- Nb5VRu2 in I4/mmm: r2SCAN B0 219 GPa
- RbHoSe2 in R-3m: r2SCAN+rVV10 B0 43 GPa
- Mn3CrP6Te2O24 in P1, #1: r2SCAN+U B0 42 GPa
- Mn2ZnIn in P4/mmm, #123: r2SCAN B0 79 GPa
- ordered W0.2Mo0.8 in C2/m, #12: r2SCAN B0 282 GPa
- BiIrS2 in R-3m, #166: r2SCAN B0 97 GPa
- HfAu4 in I4/m, #87: r2SCAN B0 163 GPa
- BaAgAl2Sn in I4mm: r2SCAN B0 53 GPa
- KNiP3O9 in R3, #146: r2SCAN+U B0 41 GPa
- Sr3ZnBi in C2/m, #12: r2SCAN+rVV10 B0 24 GPa
- La2Mg5Ag5 in Pmmm, #47: r2SCAN B0 59 GPa
- Cr4Ga in I4/m, #87: r2SCAN B0 107 GPa
- Ca2Zn3Ga4Sn in P-4m2, #115: r2SCAN B0 61 GPa
- Sr2MgPd2Zn in Ibam, #72: r2SCAN B0 41 GPa
- La2SiTe in R-3m: r2SCAN+rVV10 B0 57 GPa
- La3PdSi2 in Pnma, #62: r2SCAN B0 56 GPa